Calculated properties

We ran harmonic transition-state theory on rev-vdW-DF2 on the reaction Rh(acac)(cod)* → Rh(cyclo[CH2CH2CHCHCH2CHCHCH])(acac)* + H* on Rh(100) (acac: acetylacetonate, cod: 1,5-cyclooctadiene) (remark: this method missed its lab check on barriers) and found that its log10 of the forward rate constant in s⁻¹ (200 °C) is 8.7, its log10 of the forward rate constant in s⁻¹ (300 °C) is 9.5, its log10 of the forward rate constant in s⁻¹ (400 °C) is 10.0, its log10 of the backward rate constant in s⁻¹ (300 °C, per site at unit coverages) is 5.9 and its log10 of the reaction probability per collision from the gas (300 °C) is 0.0.
When the aqueous cleavage of the Cd-S bond of Cd(OH)(H2O)2-SH (a cluster model of CdS) by water (3 further explicit waters, in pure water, hydrolysis) is calculated with ωB97M-V/SMD//B3LYP-D4 (remark: this method missed its lab check; includes the metal's uptake of water; the metal may hold too few waters), the electronic energy of the reactant complex relative to the separated reactants is -77.5 kJ/mol, the electronic energy of the transition state relative to the separated reactants (Cd-S breaks) is -5.7 kJ/mol and the electronic energy of the product complex relative to the separated reactants is -5.6 kJ/mol.
When gaseous Si(CH2SiMe3)F3 (name: trifluoro(trimethylsilylmethyl)silane) is calculated with binary-encounter-Bethe (BEB) theory on G0W0 levels//ωB97X-D3(BJ) (remark: not checked against measurements), the total electron-impact ionization cross section at 12 eV is 0.235 Å², the total electron-impact ionization cross section at 15 eV is 1.52 Å², the total electron-impact ionization cross section at 20 eV is 5.74 Å², the total electron-impact ionization cross section at 30 eV is 12.6 Å², the total electron-impact ionization cross section at 50 eV is 18.7 Å² and the total electron-impact ionization cross section at 70 eV is 20.3 Å².
When an In atom (neighbours O at 2.07, 2.08, 2.08, 2.10 and 2.63 Å; nearest metal Ga at 2.97 Å; 2.81 Å from the defect) at interstitial H (charge +1; as a hydroxyl; nearest metals Ga at 2.3 Å, Ga at 2.4 Å, In at 2.8 Å, Ga at 2.9 Å and In at 3.0 Å) in In-Ga-Zn oxide (amorphous, 1:2:1 metal atomic ratio) is calculated with r2SCAN meta-GGA (remark: such values missed their lab check, which had only other elements; a learned potential made the glass; includes a lasting rearrangement of the glass), the quadrupole coupling C_Q of ¹¹⁵In is -235 MHz and the field-gradient asymmetry η is 0.33.
When interstitial Ti (Ti(i)) in IrO2 (iridium(IV) oxide) (space group P42/mnm) is calculated with PBEsol on r²SCAN geometries (remark: not checked against measurements), the solution energy (against bulk Ti) is -1.51 eV.
When a gain peak (mostly the antisymmetric deformation of CH3 bonded to N; the lower in wavenumber of 2 such) in the infrared difference spectrum (after less before, reacting groups only, field normal to the surface, 20 cm-1 line width) of the step SiMe2(NMe2)2 → SiMe2(NMe2)* + NMe2* on clean (0001) face of α-phase Al2O3 (computational cell 1.4 nm² in area) is calculated with r²SCAN+rVV10 (remark: such values missed their lab check in r2SCAN+rVV10; other bonds also changed, which the equation doesn't show; the product may have lower forms), the harmonic wavenumber is 1459 cm-1.
When SiH2Cl2* → SiHCl2* + H* on Ni/Si-terminated NiSi(111) with 1.9 Cp/nm² preadsorbed (slab area 1.54 × 10⁻¹⁴ cm² per cell) is calculated with rev-vdW-DF2 (remark: this method missed its lab check on clean surfaces' barriers; getting through the layer probably has a higher barrier; no saddle, as the path falls straight to the products; the top lies below the separated reactants or products), the energy of the proposed path's top above the separately adsorbed products is 1.35 eV and the energy of the proposed path's top relative to the gas-phase reactant is -0.47 eV.
We ran r²SCAN+rVV10 on rev-vdW-DF2 geometries on an ordered monolayer of the silanetriol C12H12O3Si (O-H* + R-Si(OH)3 → O-Si(OH)2R* + H2O, R = biphenyl-4-yl) on 4H-SiC(0001), with one OH on each top Si atom (remark: not checked against measurements; on the hexagonally stacked one of this polytype's two terraces; the silanes aren't cross-linked; a small difference, which magnifies errors) and found that its reaction energy per added molecule (on going from 3.49 to 4.07 per nm², negative if favourable) is 0.4 eV.
When the intermediate in the aqueous cleavage of the Si-C bond of SiF3-CH2SiH3 (a cluster model of SiC or SiCO) by H3PO4 (3 further explicit waters, etchant at 1 mol/L, associative path; at this point: adduct) is calculated with ωB97M-V/SMD//B3LYP-D4, the Si-C Wiberg bond order (bond to the leaving group) is 0.72, the intrinsic atomic orbital charge on the central Si is 1.86 e and the intrinsic atomic orbital charge on the leaving C is -1.11 e.
When the band of the Mo-Cl stretch of Cl bonded to Mo (mixed with the skeletal bend at Mo bonded to Cl and three O; one mode per cell) at the reacting site after the step O-SiMe3* + MoO2Cl2 → O-MoO2Cl* + SiMe3Cl (earlier: SiMe3(NMe2) binds at O-H and loses NMe2 as HNMe2) on hydroxylated α-cristobalite SiO2(101) (single silanols, 4.9 OH/nm²) (computational cell 1.6 nm² in area) is calculated with DFT (PBEsol) (remark: not checked against measurements; the product may have lower forms; less sure, as it couples to atoms that were held; rough, from few k-points), the infrared intensity (per cell, summed over both in-plane directions) is 79 km/mol.
We ran rev-vdW-DF2//r²SCAN+rVV10 on the reaction Br* + H* → HBr(g) (recombinative desorption) at two neighbouring top atoms (Ge-Br and Sn-H) on H/Ge(111) surface, H-covered everywhere but the reaction site (slab model with a 1.25 nm² lateral cell) (remark: r2SCAN+rVV10 missed its lab check on barriers; no saddle was found) and found that its activation barrier is 1.71 eV.
When a pair made of C replacing N and a vacant N site (C(N)–Va(N)) in 2H-aluminium nitride (charge +2, Cs symmetry, local vibrational mode: the only one) is calculated with HSE06 at r²SCAN's lattice (remark: may lie within the host's longitudinal optical band), the harmonic wavenumber is 928 cm-1.
When an O atom (bonded to 4 In; to 3 In without the defect; 3.97 Å from the defect) at interstitial H (charge -1; as a hydroxyl; nearest metals In at 2.4 Å, In at 2.5 Å, In at 2.7 Å, In at 2.9 Å and In at 2.9 Å) in amorphous In2O3 is calculated with r2SCAN meta-GGA (remark: such values missed their lab check; a learned potential made the glass; it may ionize in a larger cell; metals trap two of the electrons, and in HSE06 such forms are almost never as stable as charge +1; includes a lasting rearrangement of the glass), the quadrupole coupling C_Q of ¹⁷O is 3.22 MHz and the field-gradient asymmetry η is 0.85.
We ran RPBE ΔSCF on r²SCAN+rVV10 geometries on a C atom (bonded to 3 C and N; one of 2 alike) of intact adsorbed Mo(NtBu)2(NMe2)2 on Ru(0001) with a quarter monolayer of atomic oxygen adsorbed at hcp hollows in a (2×2) arrangement (areal coverage of 0.57 per square nanometer) (remark: not checked against measurements) and found that its core-level C 1s binding-energy shift (relative to C bonded to N and 3 C in gaseous Mo(NtBu)2(NMe2)2, after adding the adsorbate-free surface's work function) is -0.18 eV.
When an O atom (bonded to 1 H at 0.97 Å and 2 In at 2.15 to 2.22 Å; bonded to the added H; 6.9 Å into the amorphous InGaZnO4 from the interface) at W on Ga's site with added H (charge +4; 6.7 Å into the amorphous InGaZnO4 from the interface) in a stack of amorphous Al2O3 on amorphous InGaZnO4 is calculated with PBEsol ΔSCF on HSE06 geometries (remark: atoms' shifts narrowly missed their lab check; one small model of the interface; includes a wider rearrangement of the stack), the core-level O 1s binding-energy shift (relative to the same atom without the defect) is 2.13 eV, the initial-state part of the O 1s shift (relative to the same atom without the defect) is 1.40 eV and the final-state (screening) part of the O 1s shift (relative to the same atom without the defect) is 0.73 eV.
When the wet-etch step in which H3PO4 in water breaks the In-O bond of the In2O3 cluster model InF2(H2O)-OIn(OH)2(H2O) (with 3 extra explicit water molecules and 1 M etchant, route where the new group first attaches to the metal) is calculated with ωB97M-V/SMD//B3LYP-D4 (remark: this method missed its lab check; the metal has fewer neighbors than in many solids, so may react far more easily than its film; the metal may hold too few waters; ωB97M-V's barriers on metals are below measured ones; forms with a further bridge, which can be much lower, were left out), the gas-phase electronic part of the Gibbs energy barrier at 25 °C is 1.7 kJ/mol, the continuum solvation part of the Gibbs energy barrier at 25 °C is 33.8 kJ/mol, the zero-point part of the Gibbs energy barrier at 25 °C is -6.6 kJ/mol, the thermal enthalpy part of the Gibbs energy barrier at 25 °C is -4.4 kJ/mol and the entropic (-TΔS) part of the Gibbs energy barrier at 25 °C is 9.0 kJ/mol.
We ran DD-PBE0 on HSE06 geometries on a pair made of O replacing As and Se replacing As (O(As)–Se(As)) in zinc-blende gallium monoarsenide (space group F-43m) (Q = +1, S = 1/2, point group ~Cs) (remark: this charge is never the stable one) and found that its net spin on all the As atoms is 0.31 electrons, its net spin on all the Ga atoms is 0.55 electrons, its net spin on all the O atoms is 0.08 electrons and its net spin on all the Se atoms is 0.05 electrons.
When S replacing O (S(O)) in β-gallia (on O bonded to 3 Ga at 1.91 Å on average, magnetization 1 μB per cell at charge +1 and 0 μB per cell at charge 0) is calculated with DD-r²SCAN (remark: one charge is never the lowest (negative U)), the transition level above valence band (+1/0) is 1.73 eV and the transition level below conduction band (+1/0) is 3.81 eV.
When a C atom (in C4H10O3P; bonded to 3 H and C) of reacted BuPO3H2 (split into C4H10O3P (on Hf) and H (on O)) on HfO2 (amorphous, 6.7 surface OH per nm²) (areal coverage of 0.42 per square nanometer) is calculated with HSE06 ΔSCF on r²SCAN+rVV10 geometries (remark: its lab check passed, but had no case like this; one small patch, and a learned potential made the glass; other products may be lower), the core-level C 1s binding energy (from the vacuum level of the adsorbate-free surface, calibrated to one measured line) is 289.59 eV.
We ran ωB97M-V/C-PCM//B3LYP-D4 on the aqueous reaction HOCl + SiH(GeH3)3 → HCl + SiH(GeH3)2(OGeH3) (undissociated molecules at 1 mol/L in pure water, no explicit solvent) (remark: checked against only a few measurements) and found that its Gibbs energy of reaction at 25 °C is -323.5 kJ/mol.
When the product complex of the gas-phase ligand exchange Ru(Me-amd)2(CO)2 + SiH(CH3)3 → RuH(Me-amd)(CO)2 + Si(CH3)3(N(C(CH3)(NCH3))(CH3)) (singlet; Me-amd: N,N'-dimethylacetamidinate) is calculated with ωB97M-V//ωB97X-D3(BJ) (remark: not checked against measurements), the enthalpy at 298 K relative to the separated reactants is -72.0 kJ/mol.
We ran r²SCAN with semicore states on a Ga atom (bonded to 4 O at 1.81 to 1.93 Å) in amorphous gallium zinc oxide with an atomic Ga:Zn ratio of 5:1 (defect-free quenched configuration #3) (remark: such values missed their lab check; a learned potential made the glass; the sign means little, as η is near 1) and found that its quadrupole coupling C_Q of ⁷¹Ga is 22.1 MHz.
When a Br atom (in BrSi; bonded to Si) of reacted SiBr4 (split into BrSi (on Co) and 3 × Br (on Co)) on bare (0001)-oriented cobalt surface (areal coverage of 1.19 per square nanometer) is calculated with r²SCAN ΔSCF on r²SCAN+rVV10 geometries (remark: its lab check passed, but had no case like this; other products may be lower), the core-level Br 3d5/2 binding energy (from the Fermi level, calibrated to one measured line) is 69.33 eV.
When CH3(ads) on (Al,Ir)-terminated IrAl(110) with CH2CHCH2(ads) already present at 2.9 nm⁻² (slab area 1.02 × 10⁻¹⁴ cm² per cell) is calculated with r²SCAN+rVV10//rev-vdW-DF2 (remark: the same calculation in rev-vdW-DF2 missed its lab check on clean surfaces), the adsorption energy (negative if bound) is -1.96 eV and the change in adsorption energy from the clean surface (positive if weaker) is -0.03 eV.